| crystal | symmetry | system | method | remark | result |
|---|---|---|---|---|---|
| TiNbMo4 | #65 | (100) surface plane, 8.9 Å thick film | SG4 | - | work function 4.38 eV |
| Fe2Pd2Ni5 | #12 | - | PET-OMat-S (machine-learned potential) | - | formation energy -0.04 eV per atom |
| PdTl2F5 | #123 | neutral Vac_{F} (1-fold site), 32-site supercell | SCAN+rVV10 | - | density of states within about 0.4 eV of the Fermi level 0.160 states/eV per atom |
| ordered ZrSn0.375Si0.125Ge0.5 | #8 | - | r²SCAN | - | density of states within about 0.4 eV of the Fermi level 0.341 states/eV per atom; energy of mixing from Zr2SiGe and Zr2SnGe in the Pmc21 structure 3.168 meV/atom |
| MgCu2P2O8 | #1 | - | HSE06 | doubtful | calculated widest gap near the Fermi level 3.667 eV |
| Ca2CuF8 | #12 | (100) surface plane, 8.9 Å thick film | r²SCAN | - | ionization potential 7.88 eV |
| NiAgCu6 | Pm | neutral B interstitial, 32-atom cell, from the pure elements | MS0 | doubtful: it includes the strain energy of another functional's geometry | formation energy 0.94 eV |
| SrCoSeO6 | P312 | neutral Li interstitial, 27-atom cell, from the pure elements | SOGGA | doubtful: it includes the strain energy of another functional's geometry | formation energy -3.21 eV |